First-principles data

single Ir atom on freestanding pristine monolayer 1H-MoTe2, where it lands, in a periodic sheet of 63 atoms by HSE06+rVV10 on r2SCAN+rVV10 geometries -> highest filled level relative to the vacuum (on the atom's side) -5.09 eV, lowest empty level relative to the vacuum (on the atom's side) -4.23 eV
single Re atom on freestanding pristine monolayer 1H-WS2, where it lands, in a periodic sheet of 81 atoms by r2SCAN+rVV10 -> highest filled level relative to the vacuum (on the atom's side) -4.97 eV, lowest empty level relative to the vacuum (on the atom's side) -4.27 eV
Au on free-standing pristine 1L 1H-MoS2 under +6% biaxial strain (tensile), where it lands, in a periodic sheet of 81 atoms by r2SCAN+rVV10 (remark: the spin state depends on the k-mesh) -> highest filled level relative to the vacuum (on the atom's side) -5.16 eV, lowest empty level relative to the vacuum (on the atom's side) -5.08 eV
one Au atom adsorbed on 4% biaxially tensile-strained free-standing monolayer h-BN with a single B vacancy, where it lands, in a periodic sheet of 71 atoms by HSE06+rVV10 on r2SCAN+rVV10 geometries -> highest filled level relative to the vacuum (on the atom's side) -6.24 eV, lowest empty level relative to the vacuum (on the atom's side) -3.81 eV
one Mo atom on free-standing monolayer 1H-MoS2 with one S vacancy in the top face, under 4% biaxial tensile strain, where it lands from above, in a periodic sheet of 80 atoms by r2SCAN+rVV10 -> highest filled level relative to the vacuum (on the atom's side) -5.65 eV, lowest empty level relative to the vacuum (on the atom's side) -5.07 eV
1H-WSe2 monolayer, free-standing, with one top-side Se point vacancy and one Mo atom, where it lands from above, in a periodic sheet of 80 atoms by HSE06+rVV10 on r2SCAN+rVV10 geometries -> highest filled level relative to the vacuum (on the atom's side) -5.25 eV, lowest empty level relative to the vacuum (on the atom's side) -3.79 eV
one Fe atom on free-standing monolayer 1T-SnS2 with two S vacancies, one in each face and as close as they can be, where it lands, in a periodic sheet of 46 atoms by HSE06+rVV10 on r2SCAN+rVV10 geometries -> highest filled level relative to the vacuum (on the atom's side) -6.29 eV, lowest empty level relative to the vacuum (on the atom's side) -5.06 eV
single Pd atom on defective monolayer h-BN (divacancy, free-standing), where it lands, in a periodic sheet of 70 atoms by HSE06+rVV10 on r2SCAN+rVV10 geometries -> highest filled level relative to the vacuum (on the atom's side) -6.11 eV, lowest empty level relative to the vacuum (on the atom's side) -4.05 eV
isolated Li atom on suspended pristine single-layer h-BN, where it lands, in a periodic sheet of 72 atoms by r2SCAN+rVV10 -> highest filled level relative to the vacuum (on the atom's side) -2.93 eV, lowest empty level relative to the vacuum (on the atom's side) -1.73 eV
one Ru atom on a free-standing octahedral (1T) HfS2 monolayer missing one S atom from the upper face and a nearest S atom from the lower face, where it lands, in a periodic sheet of 46 atoms by r2SCAN+rVV10 -> highest filled level relative to the vacuum (on the atom's side) -5.98 eV, lowest empty level relative to the vacuum (on the atom's side) -4.88 eV
Sb (single atom) / free-standing pristine 1L GaSe, where it lands, in a periodic sheet of 64 atoms by HSE06+rVV10 on r2SCAN+rVV10 geometries -> highest filled level relative to the vacuum (on the atom's side) -5.74 eV, lowest empty level relative to the vacuum (on the atom's side) -3.50 eV
single Rh atom on freestanding pristine monolayer 1H-WS2, where it lands, in a periodic sheet of 81 atoms by HSE06+rVV10 on r2SCAN+rVV10 geometries -> highest filled level relative to the vacuum (on the atom's side) -5.53 eV, lowest empty level relative to the vacuum (on the atom's side) -4.30 eV
isolated Ru atom on free-standing monolayer 1H-MoS2 with one ring bounded by three vacant S columns, where it lands, in a periodic sheet of 75 atoms by r2SCAN+rVV10 -> highest filled level relative to the vacuum (on the atom's side) -5.69 eV, lowest empty level relative to the vacuum (on the atom's side) -5.13 eV
one K atom on free-standing monolayer 1H-MoTe2 with one Te vacancy in the upper face, where it lands from above, in a periodic sheet of 62 atoms by r2SCAN+rVV10 -> highest filled level relative to the vacuum (on the atom's side) -4.25 eV, lowest empty level relative to the vacuum (on the atom's side) -3.58 eV
single In atom on freestanding monolayer h-BN with one B vacancy, where it lands, in a periodic sheet of 71 atoms by HSE06+rVV10 on r2SCAN+rVV10 geometries -> highest filled level relative to the vacuum (on the atom's side) -6.07 eV, lowest empty level relative to the vacuum (on the atom's side) -3.31 eV
one titanium atom on an unsupported 1T-phase PtSe2 monolayer with one selenium vacancy on the upper side, where it lands from above, in a periodic sheet of 47 atoms by HSE06+rVV10 on r2SCAN+rVV10 geometries -> highest filled level relative to the vacuum (on the atom's side) -5.81 eV, lowest empty level relative to the vacuum (on the atom's side) -4.03 eV
one Cr atom on free-standing pristine monolayer GaS, where it lands, in a periodic sheet of 64 atoms by r2SCAN+rVV10 -> highest filled level relative to the vacuum (on the atom's side) -5.29 eV, lowest empty level relative to the vacuum (on the atom's side) -3.65 eV
single Cd atom on freestanding pristine monolayer 1H-MoTe2, where it lands, in a periodic sheet of 63 atoms by HSE06+rVV10 on r2SCAN+rVV10 geometries -> highest filled level relative to the vacuum (on the atom's side) -5.32 eV, lowest empty level relative to the vacuum (on the atom's side) -3.78 eV
one Ir atom on an unsupported 1H-MoS2 monolayer in which a single Mo is replaced with Re, where it lands, in a periodic sheet of 81 atoms by HSE06+rVV10 on r2SCAN+rVV10 geometries -> highest filled level relative to the vacuum (on the atom's side) -5.93 eV, lowest empty level relative to the vacuum (on the atom's side) -4.19 eV
one Sn atom on free-standing monolayer 1H-WS2 with two neighbouring S vacancies in the upper face, where it lands from above, in a periodic sheet of 79 atoms by r2SCAN+rVV10 -> highest filled level relative to the vacuum (on the atom's side) -5.39 eV, lowest empty level relative to the vacuum (on the atom's side) -4.89 eV
one Ir atom on a free-standing h-BN monolayer with a four-atom vacancy (one B atom plus its three nearest neighbors removed), where it lands, in a periodic sheet of 68 atoms by HSE06+rVV10 on r2SCAN+rVV10 geometries -> highest filled level relative to the vacuum (on the atom's side) -5.71 eV, lowest empty level relative to the vacuum (on the atom's side) -3.54 eV
one Ta atom on free-standing pristine monolayer h-BN, where it lands, in a periodic sheet of 72 atoms by HSE06+rVV10 on r2SCAN+rVV10 geometries -> highest filled level relative to the vacuum (on the atom's side) -3.83 eV, lowest empty level relative to the vacuum (on the atom's side) -2.11 eV
one Mg atom on free-standing monolayer h-BN with a single B vacancy, where it lands, in a periodic sheet of 71 atoms by HSE06+rVV10 on r2SCAN+rVV10 geometries -> highest filled level relative to the vacuum (on the atom's side) -5.61 eV, lowest empty level relative to the vacuum (on the atom's side) -4.72 eV
free-standing pristine monolayer 1H-MoS2 by r2SCAN+rVV10 -> highest filled level relative to the vacuum -6.17 eV, lowest empty level relative to the vacuum -4.39 eV
one bismuth atom on free-standing monolayer 1H-WSe2 with oxygen in place of one selenium of the upper face, where it lands from above, in a periodic sheet of 81 atoms by r2SCAN+rVV10 -> highest filled level relative to the vacuum (on the atom's side) -5.18 eV, lowest empty level relative to the vacuum (on the atom's side) -3.73 eV
single Ni atom on freestanding 1H-phase WS2 monolayer with both S atoms removed from each of two neighbouring columns, where it lands, in a periodic sheet of 77 atoms by r2SCAN+rVV10 -> highest filled level relative to the vacuum (on the atom's side) -5.62 eV, lowest empty level relative to the vacuum (on the atom's side) -4.79 eV
one Ga atom on free-standing monolayer 1T-SnS2 with one S vacancy in the upper face, where it lands from above, in a periodic sheet of 47 atoms by HSE06+rVV10 on r2SCAN+rVV10 geometries -> highest filled level relative to the vacuum (on the atom's side) -5.75 eV, lowest empty level relative to the vacuum (on the atom's side) -5.01 eV
free-standing monolayer GaSe with one Se vacancy in the upper face, in a periodic sheet of 63 atoms by HSE06+rVV10 on r2SCAN+rVV10 geometries -> highest filled level relative to the vacuum (upper face) -6.02 eV, lowest empty level relative to the vacuum (upper face) -3.80 eV
one Na atom on a free-standing h-BN monolayer with a four-atom vacancy (one B atom plus its three nearest neighbors removed), where it lands, in a periodic sheet of 68 atoms by HSE06+rVV10 on r2SCAN+rVV10 geometries -> highest filled level relative to the vacuum (on the atom's side) -2.69 eV, lowest empty level relative to the vacuum (on the atom's side) -1.87 eV
Ga adatom on free-standing 1H-MoS2 monolayer with a MoS_6 vacancy, one Mo removed with all six nearest S, where it lands, in a periodic sheet of 74 atoms by HSE06+rVV10 on r2SCAN+rVV10 geometries -> highest filled level relative to the vacuum (on the atom's side) -6.22 eV, lowest empty level relative to the vacuum (on the atom's side) -5.36 eV
one In atom on a perfect, vacancy-free 1T-SnS2 ML sheet (freestanding), where it lands, in a periodic sheet of 48 atoms by r2SCAN+rVV10 (remark: the spin state depends on the k-mesh) -> highest filled level relative to the vacuum (on the atom's side) -4.96 eV, lowest empty level relative to the vacuum (on the atom's side) -4.86 eV
one Al atom on a free-standing octahedral (1T) PtSe2 monolayer missing one Se atom from the upper face and a nearest Se atom from the lower face, where it lands, in a periodic sheet of 46 atoms by HSE06+rVV10 on r2SCAN+rVV10 geometries -> highest filled level relative to the vacuum (on the atom's side) -5.57 eV, lowest empty level relative to the vacuum (on the atom's side) -5.04 eV